Relaxed structures from a DFT study of a Si vacancy near the interface of Si2N2O on Si(001)

They can include metastable forms and reference structures, such as a clean host or a free molecule. Learned potentials proposed many of the starting structures, and made any amorphous part.

A periodic cell (H8N50O25Si160, charge -1, net moment 1 μB), relaxed in r2SCAN:
243
Lattice="11.5491 0 0 0 11.5491 0 -0.0578 0.2343 28.0609" pbc="T T T"
O 5.854 3.137 0.109
O 7.345 7.541 0.088
N 11.262 0.211 0.19
Si 6.648 11.394 0.639
N 1.837 4.62 0.671
Si 9.475 3.942 0.816
Si 1.328 0.154 0.895
Si 5.882 7.621 0.854
Si 1.281 7.767 0.857
Si 9.651 0.106 0.97
Si 10.415 7.847 0.974
Si 2.823 3.195 1.097
Si 5.063 3.571 1.485
Si 1.786 5.81 1.996
Si 1.861 9.705 2.018
Si 9.611 5.916 2.105
Si 5.948 9.62 2.098
Si 5.707 5.725 2.222
Si 9.364 2.063 2.257
Si 9.729 9.7 2.262
Si 1.926 1.63 2.613
Si 3.88 9.817 3.29
Si 5.137 2.182 3.408
Si 3.736 5.901 3.444
Si 11.518 5.746 3.513
Si 7.698 5.859 3.518
Si 11.38 2.036 3.553
Si 7.773 9.65 3.583
Si 0.087 9.749 3.607
Si 7.513 2.005 3.739
Si 3.84 0.364 4.423
Si 4.041 3.94 4.762
Si 3.839 7.885 4.761
Si -0.007 0.133 4.935
Si 0.017 3.901 4.936
Si 0.028 7.743 4.859
Si 7.713 7.745 4.935
Si 7.784 3.979 4.969
Si 7.717 11.578 4.976
Si 5.671 0.092 6.133
Si 2.042 0.177 6.089
Si 2.058 3.87 6.123
Si 1.967 7.805 6.202
Si 5.739 7.809 6.223
Si 9.645 0.052 6.309
Si 5.834 4.036 6.275
Si 9.685 3.95 6.322
Si 9.663 7.755 6.273
Si 5.789 2.023 7.532
Si 2.012 5.814 7.503
Si 1.984 9.78 7.511
Si 1.985 2.015 7.561
Si 9.635 2.004 7.637
Si 5.789 5.91 7.649
Si 5.752 9.763 7.567
Si 9.667 5.854 7.67
Si 9.647 9.687 7.652
Si 0.048 2.015 8.938
Si 3.888 2.042 8.937
Si 0.101 5.815 8.93
Si 0.075 9.729 8.939
Si 7.682 2.024 8.953
Si 3.852 5.836 8.975
Si 7.719 5.864 9.006
Si 3.856 9.737 8.959
Si 7.677 9.73 8.964
Si 0.039 0.111 10.314
Si 3.868 0.144 10.315
Si 7.688 0.125 10.34
Si 0.046 3.912 10.35
Si 0.084 7.754 10.256
Si 3.846 7.779 10.285
Si 7.696 7.799 10.319
Si 3.848 3.916 10.374
Si 7.695 3.913 10.37
Si 9.677 7.757 11.58
Si 5.76 0.134 11.724
Si 9.649 0.114 11.667
Si 1.953 0.175 11.693
Si 9.652 3.904 11.715
Si 5.754 7.739 11.656
Si 1.958 7.779 11.672
Si 1.93 3.909 11.784
Si 5.764 3.893 11.753
Si 5.719 9.684 12.948
Si 9.663 9.672 12.911
Si 1.935 9.758 12.937
Si 9.613 5.877 13.009
Si 9.683 1.988 13.134
Si 5.772 5.83 13.077
Si 1.95 5.885 13.087
Si 1.918 2.006 13.234
Si 5.746 2.015 13.216
Si 7.693 9.544 14.166
Si 3.802 9.703 14.322
Si 0.026 9.837 14.264
Si 7.707 5.784 14.429
Si -0.031 6 14.365
Si 7.758 1.942 14.494
Si 3.877 5.812 14.484
Si -0.011 2.044 14.663
Si 3.815 1.988 14.683
Si 7.672 11.365 15.563
Si 3.789 7.808 15.711
Si 7.61 7.752 15.704
Si -0.01 8.005 15.653
Si 0.015 4.196 15.828
Si 7.829 3.893 15.877
Si 3.81 11.444 15.899
Si 11.451 11.501 15.931
Si 3.82 4.01 16.06
Si 9.559 8.223 16.892
Si 5.861 10.685 16.875
Si 1.862 7.871 17.078
Si 5.662 8.164 17.057
Si 9.366 11.116 17.148
Si 5.899 3.674 17.21
Si 9.745 4.421 17.297
Si 1.812 4.643 17.314
Si 1.834 11.109 17.258
O 9.268 1.004 17.982
N 1.702 6.302 18.023
N 1.908 9.449 17.99
N 9.098 9.59 18.044
N 6.069 2.188 18.247
H 10.083 3.352 18.262
Si 9.768 6.581 18.445
O 5.331 7.264 18.441
O 1.516 3.506 18.485
N 1.937 0.662 18.608
N 6.297 4.689 18.621
Si 6.148 0.484 18.708
N 8.258 7.15 19.087
Si 1.732 2.211 19.427
Si 5.496 5.969 19.435
Si 8.836 1.452 19.468
Si 6.626 3.253 19.492
Si 8.298 8.847 19.475
N 11.026 7.043 19.619
N 4.857 11.194 19.595
Si 3.32 0.339 19.712
Si 1.123 6.55 19.677
Si 1.67 9.448 19.699
N 7.484 0.471 19.861
N 8.23 3.011 19.939
H 7.917 6.669 19.915
N 3.371 2.042 19.988
N 4.099 5.125 20.004
O 6.817 9.371 19.968
O 0.096 9.641 20.069
N 2.125 7.9 20.339
O 10.122 1.173 20.416
N 2.536 10.629 20.62
Si 4.111 3.406 20.683
Si 10.842 8.377 20.72
O 5.707 3.109 20.843
N 1.334 5.313 20.788
Si 5.498 9.993 20.766
N 0.802 2.504 20.937
O 6.248 6.445 20.862
N 9.229 8.79 20.932
Si 2.993 5.467 21.251
N 4.741 8.568 21.486
Si 7.462 0.334 21.577
Si 10.834 2.078 21.564
Si 8.415 3.268 21.654
O 10.026 3.502 21.76
Si 1.325 3.912 21.814
Si 3.076 8.116 21.824
N 3.047 3.877 21.894
N 5.997 11.135 21.997
H 7.678 4.447 22.081
Si 5.906 7.39 22.176
O 11.488 8.088 22.182
Si 2.403 10.773 22.295
N 8.678 10.967 22.314
N 8.016 1.772 22.457
N 3.059 6.568 22.529
Si 8.674 9.28 22.476
N 7.226 8.345 22.808
O 1.053 11.438 22.824
O 3.591 11.681 22.829
N 2.53 9.24 22.974
N 10.724 1.429 23.177
Si 5.129 0.31 23.264
Si 9.122 0.72 23.367
N 5.114 2.03 23.407
H 5.983 2.546 23.425
N 0.776 4.3 23.458
N 5.36 6.316 23.553
Si 11.045 8.017 23.743
H 6.972 8.512 23.783
Si 0.764 1.089 23.878
N 9.739 9.14 23.889
N 2.128 2.141 23.972
Si 3.734 5.945 24.02
N 10.41 6.463 23.974
O 7.789 5.685 24.084
Si 3.801 2.58 24.33
N 3.438 4.293 24.484
Si 11.279 5.104 24.476
Si 2.138 9.333 24.632
Si 1.825 3.684 24.726
Si 6.389 5.923 24.839
N 0.842 8.157 24.81
Si 9.138 5.851 24.908
N 5.467 11.36 24.854
N 8.555 11.594 24.869
H 1.659 10.644 24.955
N 9.888 4.318 25.113
H 5.322 10.403 25.147
Si 9.238 10.064 25.253
O 0.507 0.735 25.434
N 3.186 6.78 25.427
O 6.429 7.289 25.73
O 3.439 9.303 25.684
O 6.166 4.655 25.844
N 0.66 5.526 25.92
Si 1.492 6.981 25.881
N 4.022 1.989 25.981
Si 5.401 0.992 26.103
N 6.856 1.984 26.107
O 8.106 9.245 26.089
Si 8.249 0.996 26.316
O 8.867 6.696 26.266
O 10.447 10.487 26.25
N 9.775 1.759 26.37
N 1.549 3.22 26.393
Si 10.954 0.485 26.563
Si 9.755 3.442 26.558
Si 7.706 7.78 26.604
Si 3.516 7.978 26.643
Si 6.778 3.53 26.905
Si 2.745 2.176 27.145
N 1.939 7.764 27.344
Si 0.812 4.456 27.351
N 8.344 3.918 27.455
O 5.441 11.73 27.526
O 2.235 0.684 27.632
H 9.913 8.235 27.639
O 4.678 8.008 27.737
N 10.797 4.01 27.805
N 8.169 11.747 27.898

A periodic cell (H8N50O25Si160, charge -2), relaxed in r2SCAN:
243
Lattice="11.5491 0 0 0 11.5491 0 -0.0578 0.2343 28.0609" pbc="T T T"
O 7.357 7.578 0.089
N 11.165 0.151 0.202
Si 6.509 11.524 0.698
Si 9.48 3.91 0.801
N 1.894 4.535 0.791
Si 5.909 7.732 0.878
Si 1.308 7.803 0.866
Si 9.562 0.059 1.001
Si 10.436 7.829 0.96
Si 1.077 0.28 1.13
Si 3.152 3.288 1.146
Si 5.373 3.909 1.101
Si 1.809 5.827 2.037
Si 5.965 1.88 2.099
Si 9.633 5.889 2.078
Si 5.922 9.709 2.12
Si 1.824 9.762 2.108
Si 9.578 2.021 2.243
Si 5.751 5.872 2.266
Si 9.693 9.645 2.272
Si 0.176 1.744 3.183
Si 3.834 2.089 3.221
Si 3.854 9.76 3.354
Si 11.525 5.665 3.496
Si 3.749 5.885 3.469
Si 7.742 5.88 3.516
Si 7.726 1.989 3.615
Si 0.037 9.618 3.645
Si 7.746 9.617 3.59
Si 3.775 0.157 4.703
Si 0.076 3.68 4.729
Si 3.884 3.91 4.765
Si 3.811 7.837 4.797
Si 0.001 0.06 4.856
Si 7.74 3.943 4.888
Si -0.006 7.622 4.883
Si 7.7 11.584 4.91
Si 7.702 7.727 4.963
Si 1.957 3.857 6.141
Si 1.93 0.075 6.192
Si 5.701 0.097 6.155
Si 9.707 3.844 6.177
Si 5.774 3.942 6.187
Si 1.927 7.748 6.225
Si 5.717 7.758 6.232
Si 9.636 11.599 6.245
Si 9.644 7.707 6.29
Si 5.759 2.012 7.548
Si 1.94 5.775 7.528
Si 1.939 1.986 7.567
Si 9.62 1.977 7.598
Si 9.643 5.747 7.594
Si 5.742 5.824 7.595
Si 1.921 9.699 7.565
Si 5.727 9.724 7.553
Si 9.636 9.672 7.61
Si 0.01 1.991 8.942
Si 3.85 2.015 8.939
Si 7.676 1.995 8.939
Si 0.031 5.782 8.933
Si 7.688 5.788 8.945
Si 7.667 9.709 8.934
Si 3.818 5.785 8.958
Si 0.017 9.694 8.966
Si 3.833 9.704 8.959
Si 0.008 0.089 10.326
Si 3.843 0.112 10.315
Si 7.671 0.093 10.33
Si 0.021 7.717 10.269
Si 3.827 7.738 10.272
Si 7.668 7.747 10.264
Si 0.009 3.886 10.359
Si 3.817 3.887 10.382
Si 7.672 3.883 10.364
Si 5.739 7.712 11.635
Si 9.621 7.728 11.584
Si 5.744 0.115 11.713
Si 1.931 0.158 11.694
Si 5.743 3.868 11.746
Si 9.621 3.881 11.719
Si 1.927 7.752 11.655
Si 9.62 11.644 11.673
Si 1.901 3.89 11.785
Si 1.912 9.735 12.929
Si 5.702 9.661 12.937
Si 9.626 9.65 12.913
Si 9.585 5.855 13.018
Si 9.658 1.973 13.141
Si 5.755 5.81 13.068
Si 1.929 5.866 13.084
Si 1.895 1.99 13.237
Si 5.726 1.995 13.21
Si 7.666 9.541 14.183
Si 3.782 9.691 14.318
Si 0.002 9.82 14.261
Si 7.682 5.775 14.439
Si 11.502 5.989 14.37
Si 7.733 1.936 14.503
Si 3.859 5.801 14.485
Si 3.798 1.982 14.687
Si 11.517 2.034 14.672
Si 7.654 11.369 15.578
Si 7.596 7.745 15.714
Si 3.775 7.801 15.71
Si -0.021 7.994 15.659
Si 0.005 4.184 15.837
Si 7.815 3.889 15.885
Si 3.794 11.441 15.897
Si 11.438 11.49 15.932
Si 3.804 4.003 16.069
Si 9.552 8.224 16.897
Si 5.843 10.687 16.885
Si 1.853 7.871 17.087
Si 5.647 8.172 17.052
Si 5.888 3.668 17.215
Si 9.359 11.122 17.154
Si 9.733 4.426 17.3
Si 1.798 4.648 17.324
Si 1.825 11.115 17.26
O 9.278 1.001 18.014
N 1.69 6.307 18.048
N 1.907 9.454 18.001
N 9.089 9.595 18.051
N 6.07 2.19 18.267
H 10.062 3.363 18.276
O 5.312 7.264 18.435
O 1.496 3.525 18.514
Si 9.766 6.588 18.457
N 1.93 0.679 18.616
N 6.286 4.687 18.631
Si 6.146 0.49 18.718
N 8.257 7.162 19.097
Si 1.72 2.225 19.444
Si 5.49 5.977 19.428
Si 8.839 1.461 19.492
Si 6.622 3.258 19.508
Si 8.29 8.859 19.475
N 4.846 11.216 19.611
Si 3.307 0.356 19.722
Si 1.116 6.551 19.701
N 11.018 7.043 19.653
Si 1.66 9.46 19.704
N 7.483 0.483 19.884
H 7.912 6.679 19.921
N 3.359 2.061 20.005
N 8.226 3.021 19.97
N 4.102 5.139 20.032
O 6.809 9.392 19.962
O 0.082 9.656 20.058
N 2.108 7.914 20.365
O 10.117 1.191 20.458
N 2.511 10.651 20.633
Si 4.11 3.419 20.702
Si 10.84 8.396 20.728
N 1.337 5.319 20.824
O 6.261 6.481 20.835
Si 5.496 10.021 20.766
O 5.703 3.111 20.862
N 9.224 8.805 20.94
N 0.803 2.511 20.978
Si 2.996 5.481 21.28
N 4.72 8.596 21.463
Si 7.461 0.354 21.599
Si 10.832 2.091 21.609
Si 8.408 3.279 21.683
O 10.019 3.514 21.803
Si 3.066 8.135 21.838
Si 1.343 3.914 21.853
N 3.064 3.89 21.931
N 5.99 11.162 22.007
H 7.669 4.456 22.117
Si 5.902 7.446 22.12
O -0.045 8.159 22.196
Si 2.397 10.804 22.307
N 8.682 10.993 22.343
N 8.006 1.789 22.494
Si 8.676 9.306 22.476
N 3.054 6.589 22.557
O 3.583 0.195 22.796
N 7.17 8.466 22.758
O 1.054 11.456 22.878
N 2.561 9.277 22.997
N 10.717 1.443 23.232
Si 5.116 0.335 23.269
Si 9.105 0.739 23.412
N 5.113 2.045 23.481
H 5.972 2.577 23.522
N 0.812 4.303 23.501
N 5.386 6.354 23.473
H 6.823 8.755 23.674
Si 11.091 8.079 23.764
Si 0.761 1.106 23.937
O 7.956 6.049 23.892
N 9.732 9.148 23.9
N 2.119 2.165 24.042
Si 3.777 5.958 24.029
N 10.536 6.511 24.022
Si 3.789 2.575 24.396
N 3.477 4.306 24.545
Si 11.327 5.119 24.508
Si 6.528 5.949 24.629
Si 2.186 9.37 24.659
Si 1.849 3.727 24.814
N 0.883 8.208 24.847
Si 9.203 5.94 24.875
N 5.426 11.347 24.852
N 8.499 11.602 24.905
H 1.738 10.693 24.982
N 9.889 4.37 25.098
H 5.269 10.39 25.137
O 6.563 4.455 25.252
Si 9.171 10.055 25.256
N 3.232 6.812 25.423
O 0.51 0.719 25.497
O 3.477 9.327 25.717
O 6.413 7.1 25.785
N 0.756 5.496 25.944
Si 1.539 6.994 25.888
N 3.969 1.929 26.05
O 8.015 9.198 26.023
Si 5.356 0.947 26.129
N 6.789 1.961 26.198
O 8.886 6.698 26.274
O 10.374 10.475 26.263
Si 8.206 1 26.379
N 9.75 1.759 26.364
N 1.603 3.217 26.483
Si 9.775 3.454 26.533
Si 10.908 0.463 26.578
Si 7.673 7.732 26.597
Si 6.844 3.633 26.655
Si 3.56 7.988 26.658
Si 2.772 2.203 27.276
N 8.354 3.9 27.416
Si 0.864 4.437 27.431
N 1.988 7.752 27.364
O 5.376 11.635 27.514
O 5.668 4.241 27.558
H 9.942 8.221 27.622
O 4.718 8.053 27.744
N 10.815 4.022 27.787
N 8.072 0.237 27.967
O 2.12 0.871 27.993

A periodic cell (H8N50O25Si160, charge -2), relaxed in r2SCAN:
243
Lattice="11.5491 0 0 0 11.5491 0 -0.0578 0.2343 28.0609" pbc="T T T"
O 7.341 7.457 0.092
N 11.304 0.193 0.211
N 1.883 4.536 0.726
Si 6.563 11.483 0.738
Si 9.516 3.935 0.829
Si 1.376 0.096 0.91
Si 5.888 7.576 0.886
Si 1.292 7.706 0.879
Si 9.687 0.1 1.012
Si 10.425 7.82 0.988
Si 2.952 3.152 1.134
Si 5.211 3.547 1.425
Si 1.81 5.756 2.036
Si 1.89 9.643 2.037
Si 9.6 5.902 2.126
Si 5.952 9.596 2.08
Si 9.605 2.06 2.283
Si 5.672 5.7 2.284
Si 9.742 9.677 2.276
Si 5.767 1.486 2.456
Si 2.095 1.571 2.639
Si 3.898 9.815 3.317
Si 11.511 5.723 3.528
Si 3.709 5.803 3.538
Si 7.677 5.851 3.529
Si 0.013 2.014 3.621
Si 7.72 1.955 3.64
Si 7.769 9.628 3.58
Si 0.099 9.727 3.619
Si 3.865 0.53 4.192
Si 3.825 3.741 4.736
Si 3.801 7.859 4.757
Si 7.675 3.929 4.915
Si 0.015 7.726 4.873
Si 7.69 7.735 4.946
Si 0.023 0.093 4.983
Si -0.004 3.905 4.986
Si 7.745 11.575 4.953
Si 5.643 0.18 6.019
Si 2.096 0.176 6.069
Si 1.996 3.943 6.214
Si 5.681 3.99 6.18
Si 1.946 7.814 6.227
Si 5.698 7.805 6.211
Si 9.592 3.916 6.284
Si 9.639 7.744 6.277
Si 9.641 11.589 6.317
Si 5.746 2.039 7.513
Si 1.948 9.807 7.51
Si 5.693 9.814 7.48
Si 1.935 2.015 7.557
Si 9.602 1.996 7.639
Si 1.944 5.856 7.571
Si 5.734 5.868 7.589
Si 9.615 5.825 7.651
Si 9.622 9.677 7.657
Si 0.015 2.02 8.945
Si 3.846 2.045 8.925
Si 7.639 2.025 8.939
Si 0.044 9.731 8.947
Si 3.832 9.754 8.936
Si 7.617 9.752 8.919
Si 0.031 5.829 8.955
Si 3.827 5.844 8.975
Si 7.656 5.853 8.972
Si -0.002 0.116 10.318
Si 7.649 0.128 10.328
Si 3.837 0.152 10.308
Si 0.027 7.766 10.272
Si 3.83 7.795 10.272
Si 7.642 7.807 10.277
Si 0.006 3.916 10.358
Si 3.819 3.92 10.368
Si 7.659 3.916 10.359
Si 9.615 7.776 11.573
Si 5.727 0.14 11.721
Si 9.609 0.119 11.664
Si 1.922 0.181 11.688
Si 9.612 3.913 11.716
Si 1.93 7.786 11.657
Si 5.726 7.751 11.653
Si 1.901 3.917 11.782
Si 5.734 3.898 11.75
Si 9.623 9.682 12.915
Si 1.908 9.763 12.931
Si 9.575 5.892 13.004
Si 5.696 9.693 12.952
Si 9.65 1.995 13.133
Si 5.745 5.838 13.073
Si 1.926 5.895 13.082
Si 1.892 2.013 13.232
Si 5.721 2.022 13.216
Si 7.665 9.56 14.179
Si 3.775 9.71 14.322
Si -0.002 9.843 14.26
Si 7.677 5.796 14.431
Si 11.49 6.013 14.356
Si 7.731 1.95 14.498
Si 3.852 5.819 14.485
Si 3.79 1.995 14.684
Si 11.512 2.052 14.66
Si 7.652 11.38 15.578
Si 3.769 7.816 15.712
Si 7.593 7.762 15.711
Si -0.028 8.014 15.655
Si -0.004 4.208 15.824
Si 7.81 3.905 15.877
Si 3.791 11.452 15.902
Si 11.434 11.508 15.931
Si 3.803 4.016 16.066
Si 9.545 8.232 16.901
Si 5.842 10.698 16.887
Si 1.844 7.877 17.083
Si 5.644 8.176 17.056
Si 5.888 3.677 17.215
Si 9.355 11.127 17.156
Si 9.728 4.434 17.298
Si 1.792 4.65 17.319
Si 1.818 11.117 17.264
O 9.269 1.011 18.002
N 1.682 6.309 18.033
N 1.895 9.456 17.997
N 9.089 9.601 18.053
N 6.071 2.194 18.257
H 10.061 3.362 18.261
O 5.315 7.268 18.434
O 1.492 3.51 18.489
Si 9.762 6.593 18.457
N 1.922 0.668 18.618
N 6.293 4.695 18.624
Si 6.144 0.492 18.723
N 8.255 7.165 19.099
Si 1.718 2.219 19.434
Si 5.489 5.977 19.43
Si 8.835 1.458 19.487
Si 6.626 3.263 19.499
Si 8.292 8.861 19.486
N 11.016 7.051 19.641
N 4.847 11.21 19.609
Si 3.307 0.348 19.722
Si 1.112 6.555 19.692
Si 1.659 9.457 19.706
N 7.484 0.477 19.88
H 7.909 6.682 19.923
N 3.361 2.054 19.986
N 8.227 3.016 19.958
N 4.096 5.133 20.008
O 6.808 9.384 19.965
O 0.084 9.653 20.068
O 10.116 1.178 20.44
N 2.111 7.909 20.352
N 2.522 10.637 20.631
Si 4.108 3.413 20.687
Si 10.835 8.394 20.735
O 5.702 3.116 20.846
N 1.33 5.314 20.799
O 6.252 6.466 20.843
Si 5.494 10.009 20.771
N 9.222 8.808 20.948
N 0.796 2.506 20.95
Si 2.989 5.473 21.258
N 4.729 8.581 21.471
Si 7.467 0.34 21.601
Si 10.829 2.082 21.591
Si 8.409 3.27 21.675
O 10.019 3.507 21.781
Si 1.33 3.909 21.83
Si 3.07 8.124 21.834
N 3.05 3.883 21.901
N 5.998 11.143 22.003
H 7.665 4.447 22.099
Si 5.903 7.418 22.148
O 11.49 8.132 22.199
Si 2.403 10.781 22.31
N 8.68 10.98 22.354
N 8.014 1.778 22.485
N 3.056 6.574 22.535
Si 8.675 9.293 22.499
N 7.199 8.399 22.791
O 1.055 11.446 22.844
O 3.594 11.701 22.814
N 2.548 9.251 22.995
N 10.723 1.436 23.206
Si 5.129 0.324 23.268
Si 9.116 0.73 23.417
N 5.114 2.042 23.408
H 5.986 2.549 23.472
N 0.786 4.284 23.465
N 5.373 6.335 23.502
Si 11.067 8.042 23.767
H 6.914 8.586 23.753
Si 0.77 1.099 23.902
N 9.731 9.136 23.922
N 2.132 2.152 23.993
Si 3.758 5.948 24.018
O 7.875 5.859 23.961
N 10.477 6.476 23.994
Si 3.805 2.58 24.347
N 3.455 4.3 24.498
Si 11.3 5.093 24.484
Si 6.464 5.962 24.731
Si 2.166 9.341 24.661
Si 1.837 3.705 24.767
N 0.864 8.169 24.835
N 5.477 11.366 24.848
Si 9.17 5.886 24.884
N 8.55 11.604 24.925
H 1.697 10.659 24.965
N 9.882 4.334 25.108
H 5.381 10.403 25.139
Si 9.226 10.066 25.294
O 0.514 0.718 25.449
N 3.216 6.795 25.414
O 6.351 4.603 25.596
O 6.438 7.271 25.707
O 3.448 9.305 25.73
N 0.742 5.47 25.9
Si 1.524 6.963 25.878
N 4.037 1.972 25.982
Si 5.418 0.982 26.118
N 6.863 1.985 26.148
O 8.099 9.237 26.13
O 8.873 6.689 26.257
O 10.439 10.486 26.287
Si 8.257 1.009 26.402
N 9.798 1.762 26.4
N 1.585 3.184 26.426
Si 10.972 0.481 26.593
Si 9.775 3.453 26.563
Si 7.699 7.757 26.613
Si 3.535 7.96 26.665
Si 6.817 3.587 26.821
Si 2.784 2.145 27.171
Si 0.868 4.42 27.386
N 1.958 7.709 27.36
N 8.367 3.904 27.471
O 5.452 11.703 27.519
O 2.274 0.647 27.642
O 4.698 7.968 27.749
H 9.924 8.204 27.651
N 10.824 4.046 27.791
O 5.68 3.776 27.917
N 8.148 0.283 28.009

A periodic cell (H8N50O25Si160), relaxed in r2SCAN:
243
Lattice="11.5491 0 0 0 11.5491 0 -0.0578 0.2343 28.0609" pbc="T T T"
O 7.36 7.586 0.091
N 11.169 0.161 0.219
Si 6.497 11.517 0.683
Si 9.474 3.921 0.791
N 1.889 4.542 0.797
Si 5.911 7.731 0.869
Si 1.308 7.821 0.86
Si 9.555 0.064 0.996
Si 10.427 7.838 0.954
Si 1.092 0.292 1.12
Si 3.141 3.291 1.143
Si 5.379 3.907 1.111
Si 1.819 5.839 2.032
Si 5.966 1.875 2.096
Si 9.626 5.896 2.079
Si 5.92 9.706 2.12
Si 1.812 9.775 2.119
Si 9.544 2.028 2.238
Si 5.756 5.877 2.265
Si 9.69 9.65 2.271
Si 0.121 1.729 3.201
Si 3.851 2.085 3.217
Si 3.849 9.775 3.359
Si 11.528 5.67 3.488
Si 3.753 5.885 3.466
Si 7.739 5.883 3.521
Si 7.711 1.984 3.627
Si 7.742 9.614 3.591
Si 0.028 9.62 3.651
Si 3.766 0.165 4.704
Si 0.106 3.679 4.704
Si 3.903 3.91 4.758
Si 3.805 7.836 4.791
Si 11.533 0.048 4.879
Si 7.74 3.943 4.885
Si -0.007 7.625 4.885
Si 7.698 11.578 4.914
Si 7.701 7.729 4.965
Si 1.976 3.846 6.131
Si 9.717 3.816 6.15
Si 1.926 0.074 6.195
Si 5.695 0.103 6.152
Si 5.781 3.945 6.192
Si 1.927 7.748 6.225
Si 5.713 7.766 6.226
Si 9.643 7.702 6.29
Si 9.622 11.586 6.263
Si 1.952 5.769 7.527
Si 1.943 1.985 7.572
Si 5.761 2.014 7.551
Si 9.621 1.97 7.602
Si 9.667 5.73 7.577
Si 5.745 5.827 7.593
Si 1.917 9.694 7.573
Si 5.719 9.729 7.554
Si 9.632 9.662 7.625
Si 0.012 1.988 8.943
Si 3.852 2.01 8.943
Si 7.677 1.994 8.94
Si 0.045 5.769 8.93
Si 7.702 5.777 8.93
Si 7.659 9.708 8.939
Si 3.826 5.781 8.958
Si 0.017 9.688 8.975
Si 3.829 9.704 8.964
Si 0.008 0.086 10.324
Si 3.844 0.113 10.32
Si 7.671 0.095 10.332
Si 0.03 7.705 10.265
Si 3.83 7.733 10.271
Si 7.677 7.737 10.254
Si 0.014 3.88 10.36
Si 3.822 3.884 10.38
Si 7.673 3.879 10.362
Si 5.747 7.7 11.631
Si 9.629 7.723 11.577
Si 5.744 0.11 11.72
Si 1.928 0.154 11.696
Si 9.623 3.881 11.722
Si 1.932 7.745 11.656
Si 9.623 11.642 11.675
Si 1.904 3.885 11.789
Si 5.745 3.865 11.751
Si 9.636 9.645 12.909
Si 1.915 9.729 12.927
Si 5.712 9.652 12.934
Si 9.584 5.855 13.018
Si 9.66 1.969 13.143
Si 5.756 5.806 13.074
Si 1.93 5.863 13.088
Si 1.898 1.985 13.24
Si 5.73 1.992 13.218
Si 7.677 9.532 14.175
Si 3.788 9.684 14.31
Si 0.008 9.818 14.261
Si 7.684 5.77 14.438
Si 11.499 5.99 14.367
Si 7.738 1.93 14.503
Si 3.859 5.797 14.487
Si -0.029 2.033 14.669
Si 3.799 1.975 14.687
Si 7.662 11.357 15.574
Si 7.601 7.741 15.713
Si 3.775 7.798 15.709
Si -0.019 7.995 15.66
Si 0 4.19 15.836
Si 7.814 3.885 15.887
Si 3.801 11.43 15.893
Si 11.441 11.489 15.931
Si 3.806 3.998 16.072
Si 9.553 8.218 16.902
Si 5.85 10.684 16.887
Si 1.854 7.87 17.091
Si 5.65 8.165 17.053
Si 5.89 3.669 17.223
Si 9.362 11.119 17.16
Si 9.732 4.42 17.308
Si 1.794 4.646 17.331
Si 1.828 11.113 17.264
O 9.279 1 18.009
N 1.69 6.305 18.044
N 1.906 9.452 17.996
N 9.093 9.589 18.047
N 6.072 2.191 18.262
H 10.068 3.346 18.266
O 5.313 7.261 18.429
O 1.485 3.518 18.508
Si 9.768 6.583 18.464
N 1.934 0.68 18.607
N 6.287 4.688 18.63
Si 6.149 0.492 18.721
N 8.257 7.159 19.094
Si 1.718 2.223 19.446
Si 5.489 5.977 19.432
Si 8.843 1.462 19.492
Si 6.625 3.258 19.509
Si 8.291 8.856 19.479
N 4.847 11.214 19.603
Si 3.31 0.357 19.721
Si 1.117 6.552 19.704
N 11.019 7.042 19.65
Si 1.659 9.46 19.705
N 7.486 0.484 19.88
H 7.908 6.677 19.917
O 6.807 9.392 19.949
N 3.359 2.063 19.999
N 8.23 3.022 19.965
N 4.101 5.139 20.032
O 0.08 9.655 20.05
N 2.108 7.914 20.361
O 10.121 1.189 20.454
N 2.509 10.653 20.628
Si 4.11 3.418 20.702
Si 10.839 8.397 20.729
N 1.338 5.318 20.823
O 6.263 6.481 20.835
Si 5.497 10.018 20.762
O 5.703 3.109 20.86
N 9.223 8.804 20.941
N 0.805 2.509 20.979
Si 2.997 5.48 21.282
N 4.72 8.594 21.458
Si 7.462 0.354 21.598
Si 10.833 2.089 21.608
Si 8.412 3.282 21.681
O 10.024 3.513 21.801
Si 3.067 8.136 21.837
Si 1.341 3.915 21.853
N 3.063 3.889 21.931
N 5.991 11.161 22.001
H 7.673 4.46 22.113
Si 5.902 7.446 22.121
O -0.044 8.162 22.196
Si 2.397 10.806 22.303
N 8.681 10.994 22.345
N 8.008 1.791 22.489
Si 8.675 9.307 22.479
N 3.05 6.59 22.558
O 3.583 0.2 22.786
N 7.167 8.471 22.757
O 1.052 11.449 22.88
N 2.566 9.28 22.995
N 10.719 1.443 23.234
Si 5.116 0.333 23.262
Si 9.106 0.741 23.409
N 5.121 2.043 23.48
H 5.979 2.578 23.501
N 0.811 4.306 23.508
N 5.381 6.359 23.477
H 6.8 8.79 23.655
Si 11.092 8.085 23.763
Si 0.76 1.1 23.937
O 7.951 6.052 23.899
N 9.734 9.153 23.905
N 2.123 2.156 24.041
Si 3.773 5.96 24.029
N 10.536 6.516 24.024
Si 3.796 2.578 24.385
N 3.477 4.305 24.541
Si 11.327 5.125 24.517
Si 6.523 5.955 24.634
Si 2.192 9.377 24.655
Si 1.853 3.715 24.797
N 0.883 8.221 24.848
N 5.423 11.346 24.847
Si 9.202 5.947 24.876
N 8.504 11.608 24.91
H 1.759 10.704 24.986
N 9.887 4.374 25.105
H 5.255 10.391 25.134
O 6.554 4.463 25.264
Si 9.173 10.059 25.26
N 3.223 6.806 25.433
O 0.508 0.723 25.504
O 3.486 9.323 25.714
O 6.406 7.104 25.794
Si 1.529 7.007 25.891
N 3.971 1.937 26.047
N 0.729 5.524 25.968
O 8.016 9.207 26.031
Si 5.352 0.947 26.12
N 6.786 1.962 26.209
O 8.885 6.704 26.278
O 10.366 10.482 26.285
Si 8.204 1.001 26.377
N 9.747 1.762 26.388
N 1.599 3.231 26.478
Si 9.771 3.459 26.535
Si 10.908 0.468 26.583
Si 7.671 7.738 26.592
Si 6.836 3.636 26.657
Si 3.56 7.987 26.654
Si 2.773 2.218 27.259
N 8.347 3.906 27.424
Si 0.857 4.452 27.423
N 1.983 7.77 27.367
O 5.363 11.633 27.509
O 5.657 4.234 27.57
H 9.942 8.226 27.616
N 10.813 4.023 27.798
O 4.706 8.048 27.758
N 8.064 0.235 27.975
O 2.131 0.886 27.997
